Calculated properties

[r²SCAN] regular Si-Si bond with added OH near the interface of SiO2 on Si0.75Ge0.25(001) strained to Si, 1.6 Å into the Si0.75Ge0.25 from interface 1 (remark: one site in one model; a lower structure may be missing; not checked against measurements): ΔE_rxn for passivation against O2 and H2 molecules at a mid-gap EF of Si0.75Ge0.25 (negative exothermic) = -2.73 eV, passivation energy ΔE_pass with H2O as precursor and 1/2 H2 as by-product (negative = exothermic), EF at midgap of Si0.75Ge0.25 = -0.25 eV
[r²SCAN] OH-decorated N vacancy near the interface of Si3N4 on an Si(001) substrate, 0.1 Å into the Si from interface 1 (remark: one site in one model; the passivant doesn't stay bonded at the defect; not checked against measurements): ΔE_pass vs. O2 and H2 molecules, Fermi level at the Si midgap (exothermic < 0) = -6.40 eV, ΔE_pass (from H2O, 1/2 H2 released, EF at Si midgap, negative if exothermic) = -3.92 eV
[HSE] N dangling bond (backed by three Ga) with added OH near the interface of Al2O3 on GaN(0001), 1.3 Å into the GaN from interface 2, the N face, (000-1), of GaN against Al2O3 (remark: one site in one model; the site was built around H, so may be tight; a lower structure may be missing; its depth differs with its charge; not checked against measurements): ΔE_rxn for passivation against O2 and H2 molecules at a mid-gap EF of GaN (negative exothermic) = -1.46 eV, passivation energy ΔE_pass with H2O as precursor and 1/2 H2 as by-product (negative = exothermic), EF at midgap of GaN = 1.16 eV